[rev-vdW-DF2] SnSSe in Cm, sheet, 1 layer (remark: doubtful): conduction band minimum below the vacuum level = 5.4 eV